| Compound | System | Functional | Remark | Result |
|---|---|---|---|---|
| a-SiO$_2$ slab with 4.1 surface OH per nm² | reaction O-[C5H10F3Si]* + MoCl5 → O-MoCl4* + [C5H10F3Si]Cl at a full inhibitor layer of (dimethylamino)dimethyl(3,3,3-trifluoropropyl)silane (bound by SiMe2(C2H4CF3)(NMe2) + H* → SiC5H10F3* + C2H7N; 2.1 per nm²), A = 1.45 nm² per cell | optB88-vdW//r2SCAN+rVV10 | not checked against measurements; one patch of a glass that a learned potential made; the slab has a lower form | transition-state energy (relative to the separated reactants) 1.49 eV; activation barrier (from the adsorbed state) 2.30 eV; reaction energy (from the separated reactants to the adsorbed products) 0.12 eV; reaction energy (from the separated reactants to the separated products) 0.51 eV |
| clean Ru(0001) | H2O adsorbed on a full inhibitor layer of CF3COOH (bound by CF3COOH → C2O2F3* + ½ H2; 6.3 per nm²), A = 1.57 nm² per cell | r2SCAN+rVV10 | this method missed its lab check on layers' densities and losses | molecular adsorption energy (negative if bound) -1.34 eV |